Simulation summary

optB88-vdW//r²SCAN+rVV10 predicts that H2 adsorbed on methylated amorphous SiO2 (a model of SiOCH), with 2.8 Si-CH3 and 1.4 OH per nm², carrying the product of O-H* + RuCpEt(CO)2 → O-RuEt(CO)2* + CpH (surface cell area 1.45 nm²) (remark: not checked against measurements; one patch of a glass that a learned potential made; the adsorbed molecule has a nearly broken bond; the slab may have a lower form) has an E_ads of the molecule (negative = bound) of 0.08 eV.